Simulation summary

[MACE-MPA-0 (machine-learned potential)] zinc-blende Si0.5Ge0.5, neutral point defect V_Si, 54-atom supercell, Ge-rich conditions: ΔEf = 2.09 eV
[r2SCAN+rVV10] PtSn2S3Se3 (space group Cm, monoclinic), neutral point defect V_Se (site 1 of 3), periodic cell with 36 atoms: average outward movement of the atoms coordinating the defect site = 0.104 Å, largest displacement of a host atom = 0.371 Å
[MACE-MPA-0 (machine-learned potential)] Sn8AuPd (space group C222, orthorhombic): cell volume per atom = 25.4 Å^3/atom
[r2SCAN+rVV10] MoNbSe3Te (space group P3m1, trigonal), point defect Sc_Nb, 1 in every 4 substituted: substitution energy = -0.85 eV
[PBEsol] Hg2SnCdTe2S2 (space group P4/mmm, tetragonal): cell volume per atom = 24.8 Å^3/atom
[optB88-vdW] Ge2BiSb3Te5Se3 (space group Cm, monoclinic) (remark: doubtful: it includes the strain energy of another functional's geometry): excess enthalpy over a mechanical mixture of Cm Ge2BiSb3Te8 and Cm Ge2BiSb3Se8 = 10.47 meV per atom
[PBEsol+D3(BJ)] 1T-tin diselenide (space group P-3m1, trigonal), 2D sheet, 1-layer: reciprocal of the direction-averaged inverse hole effective mass = 0.352 m_e
[LDA] HfPtGe2 (space group Pmn21) (remark: doubtful: it includes the strain energy of another functional's geometry): E_form = -0.53 eV per atom